- Co4Pt [I4/m], spins 120° spiral: LDA (remark: doubtful) energy relative to the state initialized with parallel spins 108.0 meV per Co atom
- Ni3Au [P63/mmc], on the lattice of Ni3In: PBEsol total magnetic moment per atom 0.4 μB/atom; vs observed: unstrained Ni0.75Au0.25 (alloy, Fm-3m): saturation moment per atom = 0.32 μB (quenched solid solution, from saturation magnetisation extrapolated to 0 K)
- orthorhombic ordered Hf2.5Zr0.5CP [Amm2], +3% biaxial strain in the (100) plane, other dimensions held: PET-OMat-S (machine-learned potential) E_strain 31.71 meV/atom, average in-plane stress (tensile positive) 9.833 GPa
- monoclinic Hf2NiSi2 [C2/m]: LDA (remark: doubtful: it includes the strain energy of another functional's geometry) enthalpy of formation -0.9 eV per atom